First-principles data

Within rev-vdW-DF2, Ru(C6H6)(chd) adsorbed on Al-terminated RuAl(100) precovered with 14.9 Al per nm² (1.61 nm² cell, chd: 1,3-cyclohexadiene) (remark: the layer is metastable) is found to have a longest Ru-C bond length in the adsorbate of 2.26 Å and a largest C-C bond length inside the adsorbate of 1.54 Å.